Calculated properties

Task: estimate the hybrid DFT (HSE06) result for a vacancy on the Ga site near the interface of SiO₂ on both polar surfaces of Al₀.₂₅Ga₀.₇₅N (3.2 Å into the Al0.25Ga0.75N from interface 1, the metal face, (0001), of Al0.25Ga0.75N against SiO2, at a site bonded to 4 N) (remark: one site in one model; not converged with the cell's size; this method missed its lab check).
Answer: effective correlation energy U (negative for negative-U behavior), charge state -2 0.84 eV

Q: What does BEEF-vdW on rev-vdW-DF2 geometries give for an ordered monolayer of the thiol C11H22S (R-SH → RS* + ½ H2, R = undec-10-enyl) on clean Rh(111) (4.6 molecules per nm², 2 per cell) (remark: this kind of calculation missed its lab check; such changes were mostly too negative)?
A: The work function shift ΔΦ on coating is -1.22 eV.

Q: What does r²SCAN molecular dynamics give for the recoil ejection of HfF2 from the surface of monoclinic HfO₂ (1̄11) slab, initially bare and then modified by exchanging O for 2 F (10.7 per nm²) (kick along the outward normal to the group HfF2 as a whole, which has 4 Hf-F bonds to the surface and whose Hf lies 1.63 Å below the highest atom, 1.31 nm² cell at 0 K, one trajectory after a recoil of 10.88 eV) (remark: may be off, as the trajectory didn't conserve energy well)?
A: The polar angle of the HfF₄ flight direction upon escape from the surface is 16 degrees, the in-plane COM kinetic energy of the outgoing HfF₄ as it escapes the surface is 0.22 eV, the internal (rotational + vibrational) kinetic energy of the ejected HfF₄ as it comes clear is 1.05 eV, the Ek(slab) when the HfF₄ gets clear of the surface is 0.78 eV and the max. displacement in the slab as the HfF₄ group gets clear is 1.13 angstrom.

Q: What does RPBE//rev-vdW-DF2 give for the reaction Ni(CH2CHCH2)(Cp)* → Ni(CH2CHCH)(Cp)* + H* on Si-terminated NiSi2(111) precovered with 5.2 CH3 per nm² (1.15 nm² cell) (remark: the reactant is unbound in this method, so this means little)?
A: The activation barrier relative to the adsorbed reactant is 1.09 eV.

Q: What does harmonic transition-state theory on optB88-vdW//rev-vdW-DF2 give for the reaction Zr(N(CH3)2)4* + H* → Zr(N(CH3)2)3* + HN(CH3)2* on Al-terminated D023-ZrAl3(110) (remark: the same calculation in rev-vdW-DF2 missed its lab check on barriers)?
A: The log10 of the forward rate constant in site⁻¹ s⁻¹ at 200 °C and unit coverages is -0.6, the log10 of the forward rate constant in site⁻¹ s⁻¹ at 300 °C and unit coverages is 1.9, the log10 of the forward rate constant in site⁻¹ s⁻¹ at 400 °C and unit coverages is 3.6 and the log10(k_rev/s⁻¹) at 300 °C, per site at unit coverages is -1.4.

Q: What does r²SCAN with semicore states give for an O atom (bonded to 3 In and 1 Zn at 1.95 to 2.53 Å) in amorphous In-Zn-O with In:Zn = 1:1 (defect-free, quenched sample 7) (remark: such values missed their lab check; a learned potential made the glass)?
A: The nuclear quadrupole coupling constant C_Q of ¹⁷O is -2.19 MHz.

Task: estimate the LAK on r²SCAN geometries result for InAlP₂ in space group P-4m2 doped to 6.8×10²⁰ cm⁻³ with C on the P sublattice (3.12% of sites) (ordered alloy, periodic array of neutral dopants, at the undoped r2SCAN lattice, no spin-orbit coupling) (remark: the same calculation in HSE06 missed its lab check).
Answer: m*h,opt 0.724 m₀ and unscreened plasma frequency 1.14 eV

Q: What does rev-vdW-DF2//r²SCAN+rVV10 give for the removal of one surface atom as SiI2(g) on clean p(2×2)-reconstructed Si(100) surface with asymmetric (buckled) dimers after uptake of 5.1 I atoms/nm² (1.18 nm² cell) (remark: not checked against measurements; an upper bound)?
A: The minimum removal energy over the sites sampled, any ligands coming from the surface is 4.74 eV.

Q: What does rev-vdW-DF2 give for (CH₃)₂NNH₂* → CH₃N(CH₂)NH₂* + H* on Ru(0001) precovered with 1.3 dmbd nm⁻² (1.59 nm² cell, dmbd: 2,3-dimethylbutadiene)?
A: The C-H bond length in the transition state (breaking bond) is 1.45 angstrom, the imaginary frequency of the transition state (magnitude, rigid slab) is 976 cm-1, the net atomic Bader charges summed over the adsorbate in the transition state is -0.03 e and the zero-point vibrational energy correction to the forward reaction barrier is -0.16 eV.

Q: What does hybrid DFT (HSE06) give for the O_C defect near the polar-face SiO₂/4H-SiC interface (0.5 Å into the 4H-SiC from interface 1, the Si face, (0001), of 4H-SiC against SiO2, at a site bonded to 4 Si) (remark: one site in one model; its depth differs with its charge; this method missed its lab check)?
A: The Fermi level above the 4H-SiC VBM at which charge states +2 and +1 have equal formation energy is 1.50 eV, the E_CBM − ε(+2/+1) in 4H-SiC is 1.64 eV, the (+2/+1) charge transition level above the VBM of amorphous SiO₂ is 3.67 eV, the depth of the (+2/+1) defect level below the conduction band edge of amorphous SiO₂ is 3.80 eV, the Fermi level above the 4H-SiC VBM at which charge states +1 and 0 have equal formation energy is 1.97 eV and the E_CBM − ε(+1/0) in 4H-SiC is 1.17 eV.

Task: estimate the optB88-vdW//rev-vdW-DF2 result for NH adsorbed on Al/Co-terminated CoAl(110) precovered with 6.6 Al(CH3) per nm² (0.91 nm² cell) (remark: the same calculation in rev-vdW-DF2 missed its lab check on clean surfaces; an adsorbed state may be short-lived).
Answer: reaction energy of formation from gaseous NH₃ and gaseous H₂ 0.05 eV and coverage-induced change in adsorption energy from the clean surface (positive if weaker) 0.60 eV

Task: estimate the rev-vdW-DF2 result for the band of the O-H stretch of weakly hydrogen-bonded OH bonded to Si (the higher in wavenumber of 2 such; 2 modes per cell) at the reacting site before the step O-SiMe3* + ZrCl4 → O-ZrCl3* + SiMe3Cl (earlier: SiMe3(NMe2) binds at O-H and loses NMe2 as HNMe2) on α-cristobalite SiO2(101) with 4.9 single silanols per nm² (1.6 nm² cell) (remark: not checked against measurements).
Answer: integrated IR absorption intensity per cell, polarised along the surface normal 1.4 km/mol

Q: What does PBEsol on HSE06 geometries give for a gallium-on-phosphorus antisite defect (Ga_{P}) in 3C-GaP (charge -1, spin 1/2, about Cs symmetry, nucleus: P with 4 Ga at 2.35 to 2.41 Å, 3.78 Å from the atom with the most spin, mean of 2 alike)?
A: The N↑ − N↓ in the atom's Voronoi cell is 0.046 electrons.

Task: estimate the G0W0@ωB97X-D3(BJ)//ωB97X-D3(BJ) result for gaseous CoMe(CO)4 (name: tetracarbonyl(methyl)cobalt) (remark: not checked against measurements).
Answer: ionization energy of occupied level 7, counted from the highest, degenerate levels grouped 16.0 eV, ionization energy of occupied level 8, counted from the highest, degenerate levels grouped 16.6 eV, ionization energy of occupied level 9, counted from the highest, degenerate levels grouped 17.0 eV, ionization energy of occupied level 10, counted from the highest, degenerate levels grouped 19.1 eV, ionization energy of occupied level 11, counted from the highest, degenerate levels grouped 19.7 eV and ionization energy of occupied level 12, counted from the highest, degenerate levels grouped 22.0 eV

Q: What does r²SCAN-D4//ωB97X-D3(BJ) give for the gas-phase dissociation PtMe2(PMe3) → PtMe(PMe3) + CH3 (remark: not checked against measurements)?
A: The BDE(0 K) is 2.48 eV.

Task: estimate the r²SCAN + one-dimensional multiphonon theory with HSE06 coupling result for a tungsten–tin defect pair (W_{In}–Sn_{In}) in monoclinic ZnGaInO₄ (space group P2/m) (with its cations ordered, on the In site with 6 O neighbours at a mean 2.19 Å and the In site with 6 O neighbours at a mean 2.19 Å, net spin 1 μB at charge +3 and 2 μB at charge +2, in a metastable form at charge +3) (remark: the pair isn't bound at some charges; from an extrapolated curve; such values missed their lab check badly, and real capture can be far faster).
Answer: electron capture cross section by direct multiphonon emission at 300 K for the defect in charge state +3 5.6e-15 cm²

Q: What does LAK on r²SCAN geometries give for an In atom (bonded to 5 O at 2.05 to 2.29 Å) in non-crystalline In–Ga–Zn oxide with [In]:[Ga]:[Zn] = 5:1:6 (defect-free, quenched sample 6) (remark: such values missed their lab check, which had only other elements; a learned potential made the glass; the sign means little, as η is near 1)?
A: The nuclear quadrupole interaction constant C_Q(¹¹⁵In) is 274 MHz.

Task: estimate the r²SCAN with HSE06 band edges result for an indium atom occupying a tantalum lattice site (In_{Ta}) in Aurivillius-phase Ta₂Bi₂SrO₉ (space group Cmc2₁) (with the pure elements as reservoirs) (remark: not checked against measurements).
Answer: formation energy with the Fermi level at midgap 6.79 eV and thermodynamically stable charge state at EF = E_VBM + Eg/2 -2 e

Q: What does rev-vdW-DF2 give for the reaction HfCp2Cl* → HfCpCl* + (Cp)* on Si-terminated HfSi(210) (axes b < c < a) (remark: this method puts whole depositions too far uphill)?
A: The reaction energy relative to isolated adsorbed species, without coadsorbate interactions is -0.48 eV.

Q: What does DD-PBE0 on HSE06 geometries give for a tantalum–strontium defect pair (Ta_{Zr}–Sr_{Zr}) in baddeleyite (ZrO₂) (charge -2, spin 1/2, about C1 symmetry, nucleus: Zr with 7 O at 1.99 to 2.32 Å, 3.92 Å from the atom with the most spin) (remark: not checked against measurements)?
A: The quadrupolar coupling constant of ⁹¹Zr is -35.3 MHz.

Q: What does HSE06-D3(BJ)//r²SCAN+rVV10 give for the etch step NF3(g) → F (on 1 C) + NF2 (near the surface, with no covalent bond to it) (NF3 breaking its N-F bond) on symmetric-dimer (2×1) reconstruction of bare diamond(100) (1.01 nm² cell) (remark: not checked against measurements; a structure isn't fully relaxed; r2SCAN+rVV10's magnetism here may be an artefact)?
A: The product energy relative to the separated reactants is -2.05 eV.

Q: What does r²SCAN+rVV10//rev-vdW-DF2 give for SiH3 adsorbed on Si-terminated PtSi(011) (axes b < a < c) precovered with 4.4 PF3 per nm² (1.58 nm² cell) (remark: the same calculation in rev-vdW-DF2 missed its lab check on clean surfaces; the layer rearranges into a lower form than its reference; an adsorbed state may be short-lived; the search may have missed a lower arrangement of the layer)?
A: The reaction energy of formation from gaseous SiH₄ and gaseous H₂ is -1.02 eV and the coverage-induced change in adsorption energy from the clean surface (positive if weaker) is 0.03 eV.

Q: What does r²SCAN+rVV10 on rev-vdW-DF2 geometries give for an ordered monolayer of the carboxylic acid C13H26O2 (R-COOH → RCOO* + H*, R = dodecyl, H* on a surface anion) on clean β-Ga₂O₃(010) slab (4.37 molecules per nm², 3 per cell) (remark: not checked against measurements; the uncoated surface has a lower, rebuilt form)?
A: The energy change per molecule on reaction of the gas with the uncoated surface (negative if energy is released) is -3.59 eV.

Q: What does r²SCAN on HSE06 geometries give for an oxygen–titanium defect pair (Oᵢ–Ti_{Si}) in 4H-SiC (4H polytype, charge -1, spin 1/2, on the quasi-cubic site of Si, about Cs symmetry, nucleus: Ti with 1 O at 1.95 Å and 4 C at 2.03 to 2.08 Å, part of the defect and with the most spin) (remark: transition-metal guests' couplings missed their lab check; this charge is never the stable one; sensitive to the k-mesh; rough, as it's sensitive to the k-mesh; the orbital term is left out, and may be large; in a test radical the isotropic part was over 25% off the all-electron value)?
A: The A_dip(⁴⁷Ti) (A∥ = A_iso + 2A_dip) is -8.97 MHz.

Task: estimate the HSE06 ΔSCF result for an N atom (bonded to 3 Si at 1.71 to 1.83 Å; 3.1 Å from the defect's centre; 0.4 Å into the Si from the interface) at an N vacancy with added 2 F (charge +1; 0.2 Å into the Si from the interface) in a stack of Si₃N₄/Si(001) interface (remark: atoms' shifts narrowly missed their lab check; one small model of the interface; includes this model's interface dipole).
Answer: core-level shift (CLS) of N 1s from its mean binding energy inside the pristine (defect-free) amorphous Si₃N₄ 0.31 eV

Q: What does ωB97M-V//r²SCAN+rVV10 give for the reaction Cd* + 2 F* + NH3(g) → Cd vacancy + CdF2(NH3)(g) at a top Cd atom (originally bonded to 7 F) on (111) CdF₂ surface (1.50 nm² cell) (remark: not checked against measurements)?
A: The ΔE_overall per atom removed is 3.92 eV.

Q: What does hybrid DFT (HSE06) give for Ga substituting for As near the interface of Al₂O₃ on In₀.₅Ga₀.₅As(110) (3.1 Å into the In0.5Ga0.5As from interface 1, the upper (110) face of In0.5Ga0.5As against Al2O3, at a site bonded to 2 Ga + 2 In) (remark: one site in one model; this method missed its lab check)?
A: The isotropic hyperfine coupling constant A_iso of the 69Ga nucleus with the most spin density, charge state -1 is -11.9 MHz.

Task: estimate the DFT (r2SCAN) result for a Si dangling bond (backed by three Si) near the interface of HfO2 on Si(001) (0.6 Å into the Si from interface 1, the upper (001) face of Si against HfO2, total charge 0, reaction: Si• + HCl → Si-Cl + H) (remark: one path at one site in one model; the bonds that change differ from those named; the released atom ends up bonded, not free; more than one step, with one saddle converged; not checked against measurements).
Answer: ETS − E(DB⁰) − E(HCl, gas) 1.09 eV

Q: What does HSE06 on r²SCAN+rVV10 geometries give for rock salt-type AlN:Mg,Zr (12.5% Mg, 12.5% Zr, relative to all cations) (stress-free, one quasi-random Al36Mg6Zr6N48 cell) (remark: the same calculation in r2SCAN+rVV10 missed its lab check)?
A: The ΔE vs. wurtzite (B4) is 152.9 meV per formula unit.

Q: What does HISS + transition-state theory with a kT/h prefactor give for an O vacancy adjacent to the Si(001)/SiO₂ interface in model 3 (0.9 Å into the Si from interface 1, total charge 0, reaction: Si-Si + H2 → Si-H + H-Si) (remark: one path at one site in one model; not checked against measurements)?
A: The log10 kf (kf in s⁻¹, ZPE-corrected) at 125 °C is -6.8, the log10 kf (kf in s⁻¹, ZPE-corrected) at 400 °C is 1.5, the log10 of the backward rate constant in s⁻¹, including ZPE correction, at 125 °C is -15.4 and the log10 of the backward rate constant in s⁻¹, including ZPE correction, at 400 °C is -3.6.

Q: What does hybrid DFT (HSE06) give for Y on Hf's site next to a vacancy of O in HfZrO4 (space group Pc) (polar orthorhombic phase, Hf and Zr in alternate (001) planes, charge 0, spin 1/2, on the O site with 2 Hf and 1 Zr at a mean 2.11 Å, about C1 symmetry, nucleus: Zr with 6 O at 2.03 to 2.22 Å, with the most spin) (remark: the isotropic part is numerically unsure by about 3 MHz; the isotropic part lacks core polarization)?
A: The zirconium-91 principal hyperfine coupling (smallest in magnitude) is -65.8 MHz, the ⁹¹Zr hyperfine interaction tensor eigenvalue of second-largest magnitude is -70.4 MHz and the largest-magnitude principal value of the ⁹¹Zr hyperfine tensor is -107 MHz.

Task: estimate the DFT (r2SCAN) result for Be on Ga's site at the As core of the perfect 60° dislocation in cubic GaAs (space group F4̄3m) (Burgers vector 1/2⟨110⟩, line along ⟨110⟩, glide plane (111), core structure: glide set, with a 5/7 ring and a single period, one defect per 16.0 Å of line).
Answer: nearest-neighbor distance of Be at the dislocation core, charge state -1 2.19 angstrom, q_Löwdin(Be) at the dislocation core, defect charge q = -1 1.38 e, distance from the dislocation core center to the most stable site, q = -1 3.5 angstrom and excess Voronoi volume of its most stable site in the clean dislocation core, for charge state -1 -5.0 %